According to r²SCAN+rVV10, one Ca atom on defect-free freestanding single-layer 1T-HfS2 (at its adsorption site) (remark: the spin state depends on the k-mesh) has a Hirshfeld magnetic moment of Ca of 0.03 μB and a spin moment of the whole cell (N↑ − N↓) of 2 μB.